Computed values

Within r²SCAN+rVV10, one H2O molecule in hydrogenated amorphous silicon nitride (SiN:H) with 20% H (modelled as Si44N62H26) (at one cell's bottleneck, in a ring of 9 Si and 9 N atoms, centred 1.4 Å from the nearest atom of the undisturbed glass, closest contact H to N 1.49 Å, at the transition state) (remark: the glass is a bond-switching model; for the intact gas, which may also react with the glass) is found to have a Bader charge of the molecule of -0.09 e, a longest bond length in the molecule of 0.999 Å, a largest displacement of an atom of the glass of 1.55 Å and a strain energy of the glass of 0.72 eV.
Within PBEsol, the fcc Cu(111) / Al2Mo-terminated R-3c Al5Mo(0001) junction (written bottom/top, 4:1 surface unit cells matched, mismatch strain up to 1.6%, each crystal twisted by 28° from the previous one (close-packed rows)) (remark: the same calculation in r2SCAN missed its lab check; an idealized interface) is found to have a work of adhesion (between the lower Cu and the upper Al5Mo) of 3.12 J/m².
A C atom (in C12H33HfN4; bonded to 3 H and C; C-C 1.52 Å) of reacted Hf(NEtMe)4 (turned into C12H33HfN4 (with H from the slab, on O)) on amorphous SiO2 with 4.1 OH groups/nm² (adsorbed at a surface density of 0.69 × 10¹⁴ per cm²) was studied in r²SCAN+rVV10 (remark: one small patch, and a learned potential made the glass; the surface is metastable, as it has a lower form; other products may be lower), where its bond length C-H equals 1.09 Å and its height above the adsorbate-free surface's top heavy atom equals 0.3 Å.
An O atom (bonded to 1 In and 3 Zn at 2.00 to 2.20 Å) in InGaZnO4 (amorphous, low density, 4.75 g/cm³) (non-defective cell, melt-quench realization 3) was studied in LAK on r²SCAN geometries (remark: such values missed their lab check; a learned potential made the glass), where its quadrupole coupling C_Q of ¹⁷O equals 4.22 MHz.
Within ωB97M-V/SMD//B3LYP-D4, the first intermediate formed when aqueous HF cleaves the Si-N bond of the silicon nitride model cluster Si(NHSiH3)2(NH2)-NH2 (3 further explicit waters, etchant at 1 mol/L, associative path; at this point: adduct) is found to have a Si-N Wiberg bond order (bond to the leaving group) of 0.74, an intrinsic atomic orbital charge on the central Si of 1.75 e, an intrinsic atomic orbital charge on the leaving N of -1.00 e and a Si-F Wiberg bond order (new bond) of 0.45.
Within CCSD(T)//ωB97X-D3(BJ), the gas-phase dissociation ReMe3 → ReMe2 + CH3 (remark: not checked against measurements) is found to have a bond dissociation energy at 0 K of 2.54 eV.
Within LAK on r²SCAN geometries, an O atom (neighbours Ga at 1.85 Å (which has 4 O), Ga at 1.94 Å (4 O), Ga at 1.98 Å (5 O); 3.49 Å from the defect) at an O vacancy (charge +1; the missing O was bonded to 3 Ga; nearest metals Ga at 1.9 Å, Ga at 2.3 Å, Ga at 2.9 Å, Ga at 3.2 Å and Ga at 3.5 Å) in Ga2O3 in the amorphous phase (remark: a learned potential made the glass; this form is never the stable one in HSE06) is found to have a net s spin on the atom (in its PAW sphere) of 0.005 electrons and a net p spin on the atom (in its PAW sphere) of 0.047 electrons.
Within rev-vdW-DF2//r²SCAN+rVV10, the reaction H2 → H* + H* (on the surface's metal atoms) on bare cubic TaN(100), distorted (surface cell area 1.54 nm²) (remark: not checked against measurements; a structure isn't fully relaxed; its electronic state is in doubt; the ideal slab's distortion is peculiar to this cell) is found to have a reaction energy (from the separated reactants to the adsorbed products) of -0.83 eV.
the gas-phase dissociation GaH2(NHtBu) → GaH(NHtBu) + H was studied in r²SCAN-D4//ωB97X-D3(BJ) (remark: not checked against measurements), where its bond dissociation energy at 0 K equals 3.34 eV.
Within r²SCAN+rVV10, a Cl atom (bonded to Si, and to Si of the surface) of intact adsorbed SiCl4 on clean NiSi(010) (Pnma setting, b the shortest axis) (adsorbed at a surface density of 0.89 × 10¹⁴ per cm²) (remark: the thin slab distorts; the surface is metastable, as it has a lower form; at best metastable, as a reacted form is lower) is found to have a bond length Cl-Si of 2.23 Å, a bond length Cl-Si (to the surface) of 2.36 Å and a height above the adsorbate-free surface's top heavy atom of 2.1 Å.
A Si atom (in C3H10NSi; bonded to N and 3 C) of reacted SiMe3(NHSiMe3) (split into C3H9Si (on O) and C3H10NSi (on Zr)) on pristine (-111) facet of m-ZrO2 (adsorbed at a surface density of 0.75 × 10¹⁴ per cm²) was studied in PBEsol ΔSCF on r²SCAN+rVV10 geometries (remark: its lab check passed, but had no case like this; other products may be lower), where its core-level Si 2p3/2 binding energy (from the vacuum level of the adsorbate-free surface, calibrated to one measured line) equals 105.24 eV.
ZrO2, tetragonal, S.G. P42/nmc, 18.8% of cation sites occupied by Ti (fully relaxed Zr26Ti6O64 supercell, one special quasi-random structure) was studied in PBEsol (remark: not checked against measurements; the tetragonal cell is distorted, and is tetragonal only on average), where its shortest edge of the pseudocubic cell equals 5.033 Å, its middle edge of the pseudocubic cell equals 5.033 Å and its longest edge of the pseudocubic cell equals 5.219 Å.
Within HSE06 at r²SCAN's lattice, a Si–O defect pair (Si_C–O_i) in 4H-SiC (4H polytype, charge +2, C1 symmetry, local vibrational mode: the 2nd highest of 5, mostly of atoms other than the defect's O and Si, in a phonon gap) (remark: its lab check passed, but had no case like this) is found to have a harmonic wavenumber of 713 cm-1.
gaseous SiMe2(OH) (name: hydroxodimethylsilicon) was studied in ωB97X-D3(BJ), where its zero-point energy equals 2.384 eV.
Within harmonic transition-state theory on optB88-vdW//rev-vdW-DF2, the elementary step AlH(CH3)F* → Al(CH3)F* + H* at the Al/Ir-terminated (110) surface of IrAl (remark: the same calculation in rev-vdW-DF2 missed its lab check on barriers; a bond is so stretched that an adsorbate may be little more than its pieces; no saddle was found on the path) is found to have a log10 of the forward rate constant in s⁻¹ (200 °C) of 11.3, a log10 of the forward rate constant in s⁻¹ (300 °C) of 11.8 and a log10 of the forward rate constant in s⁻¹ (400 °C) of 12.1.
Mn substituting for Hf (MnHf) in monoclinic HfO2 (charge +2, spin 5/2, about C1 symmetry, nucleus: O with 1 Mn at 1.83 Å and 2 Hf at 2.12 to 2.17 Å, 1.83 Å from the atom with the most spin) was studied in r²SCAN on HSE06 geometries, where its quadrupole coupling eQVzz/h of ¹⁷O equals -3.59 MHz and its net spin on the atom (in its Voronoi cell) equals 0.148 electrons.